DFT results

With DFT-HSE06, we obtain for Sn substituting for Bi in Ca2ScBiO6 in P21/c (1 in 4) a computed largest energy gap near the Fermi level of 3.116 eV, a computed energy gap between occupied and unoccupied states of 0.385 eV, a net magnetic moment of the simulation cell (spin only) of 1 μB and a largest atomic spin magnetic moment of 0.223 μB. With MACE-MPA-0 (machine-learned potential), we obtain for rhombohedral BaLaPSe in R3m an isotropic shear modulus μ (Hill approximation) of 30.97 GPa, a VRH Young's modulus of 77.82 GPa, a stiffness matrix element C11 of 93.87 GPa, a stiffness matrix element C12 of 32.25 GPa, a stiffness matrix element C13 of 35.92 GPa and a stiffness matrix element C33 of 83.89 GPa. With r2SCAN+rVV10, we obtain for Rh incorporated on the Co sublattice (Rh_Co) (site 5 of 5) in trigonal Co₅Ni₃Ag₂ in P3m1 (with 20% rhodium) a DOS within ~0.4 eV of EF of 0.825 states/eV per atom, a spin polarisation near the Fermi level of -62.63 %, a net magnetic moment of the simulation cell (spin only) of 10.37 μB and a largest atomic spin magnetic moment of 2.045 μB. With TASK, we obtain for Br incorporated on the O sublattice (Br_O) (site 1 of 3) in monoclinic SiO₂ in C2/c (with 8.33% bromine) a net magnetic moment of the simulation cell (spin only) of 1 μB and a largest atomic spin magnetic moment of 0.341 μB. With DFT-HSE06, we obtain for trigonal SrMgZn₂Si₂(112̄0) in P3̄m1 (8.4 Å thick) (remark: doubtful) an electron affinity χ of 3.21 eV. Calculations on the (110) surface of MgPdAuZn in F-43m (13.3 Å film) with DFT-PBEsol yield an E_vac − EF of 4.40 eV. Calculations on monoclinic Y₂Sc₂AlN₅(110) in C2/m (12.1 Å thick) with TASK yield an ionisation energy of 2.37 eV. Calculations on trigonal ScAu₂Zn₂Ga in P3̄m1 with SevenNet-l3i5 (machine-learned potential) yield a mean atomic volume of 17.4 Å3/atom. Calculations on BaVNiAs2 in I-4m2 with PET-OMat-S (machine-learned potential) yield a mean atomic volume of 21.4 Å3/atom. Calculations on a neutral Zr vacancy in Zr2MoB6 in P6/mmm (27-atom cell, from the pure elements) with DFT-HSE06 (remark: doubtful: it includes the strain energy of another functional's geometry) yield a formation energy E_f of 4.16 eV. Calculations on orthorhombic Cu₂MnGeTe₄ in Fmm2 with PBEsol+DMFT yield a computed band gap Eg of 0.00 eV. With DFT-HSE06, we obtain for monoclinic Ca₂YAgSe₄ in P2/m a bulk modulus B0 of 57 GPa. Calculations on Sb2STe2 in R-3m with DFT (LDA) yield a computed energy gap between occupied and unoccupied states of 0.021 eV. With HSE06+D3(BJ), we obtain for a neutral I monovacancy (V_I) (site 1 of 2) in hexagonal AgI in P6₃mc (I-rich limit, 32-atom supercell) (remark: doubtful: it includes the strain energy of another functional's geometry) a formation energy E_f of 3.55 eV. With DD-r2SCANH, we obtain for a neutral Ca monovacancy (V_Ca) in rhombohedral Ca₂BiTaO₆ in R3̄ (30-atom supercell) (remark: doubtful) a computed largest energy gap near the Fermi level of 2.261 eV. With DFT-r2SCAN, we obtain for a film with its surfaces parallel to the (101̄0) planes of Ti₂Rh₃Cu (film thickness ~7 Å, {211}-oriented with respect to the parent cubic axes) an E_vac − EF of 4.07 eV. With DFT-HSE06, we obtain for rhombohedral K₂TlAsCl₆ in R3 a computed largest energy gap near the Fermi level of 2.944 eV and a computed energy gap between occupied and unoccupied states of 2.944 eV. Calculations on a film with its surfaces parallel to the (010) planes of Ni₂GaP (thickness: approx. 8 Å, indexing: ordered cell) with DFT-PBEsol yield an E_vac − EF of 4.82 eV. Calculations on monoclinic YIr₃(100) in C2/m (4.3 Å thick) with DFT-HSE06 (remark: doubtful: it includes the strain energy of another functional's geometry) yield a specific surface energy of 2.16 J m-2. Calculations on tetragonal TaWMo(100) in I4mm (12.7 Å thick) with EAM (force field) yield a specific surface energy of 2.64 J m-2. Calculations on a neutral Ca vacancy (next to 12 Ca) in Ca3La5 in P4/mmm (32-atom cell, La-rich) with DFT-r2SCAN yield a formation energy E_f of 1.26 eV. With DFT-r2SCAN, we obtain for Pb incorporated on the In sublattice (Pb_In) in cubic Fr₂AgInCl₆ in Fm3̄m (1 in every 4 substituted) (remark: doubtful) a net magnetic moment of the simulation cell (spin only) of 0.251 μB and a largest atomic spin magnetic moment of 0.028 μB. Calculations on tetragonal Fe₃Al₅(110) in P4/mmm (8.3 Å thick) with DFT-PBEsol yield an E_vac − EF of 4.63 eV. Calculations on monoclinic Ag₃MnF₇(010) in Cm (7.1 Å thick) with HSE03 yield a net spin moment of 0.27 Bohr magnetons per atom. Calculations on Ti2STe3 in Pm with rMS-RPBEl yield a DOS within ~0.2 eV of EF of 0.336 states/eV per atom. Calculations on tetragonal MgHfN₂ in I4₁/amd with DFT-HSE06 yield an a-axis length of 4.397 angstrom and a c lattice constant of 9.122 angstrom. Calculations on Hf3TiMo8 in P-4m2 with PET-OMat-S (machine-learned potential) yield a bulk modulus B0 of 197 GPa. Calculations on K incorporated on the Ba sublattice (K_Ba) (10-fold site) in monoclinic Ba₂V₃O₉ in P2₁ (1 in every 4 substituted) with HISS yield a computed energy gap between occupied and unoccupied states of 3.156 eV, a net magnetic moment of the simulation cell (spin only) of 1 μB and a largest atomic spin magnetic moment of 0.782 μB. With PET-OMat-S (machine-learned potential), we obtain for rhombohedral LaPdAuAg(112̄0) in R3m (6.9 Å thick) a specific surface energy of 0.84 J m-2. Calculations on Br substituting for Te (site 1 of 4) in Sn5Te7 in P-3m1 (1 in 21) with MS1 yield a DOS within ~0.4 eV of EF of 0.504 states/eV per atom. With DFT-PBEsol, we obtain for the (110) surface of MoPt3 in Pmmm (6.8 Å film) a specific surface energy of 2.13 J m-2. With PET-OMAD-S (machine-learned potential), we obtain for hexagonal CaMg₃(101̄1) in P6₃/mmc (11.8 Å thick) a specific surface energy of 0.67 J m-2.